Within r2SCAN+rVV10, Ba2ScSnSe5 in Cmc21 is found to have a mean Ba Bader volume of 26.9 Å³, a mean Sc Bader volume of 11.6 Å³, a mean Sn Bader volume of 23.3 Å³ and a mean Se Bader volume of 34.4 Å³.
orthorhombic Al4SnO7 in Pmn21 was studied in DFT (r2SCAN), where its energy separation between the two highest valence bands equals 0.00 eV.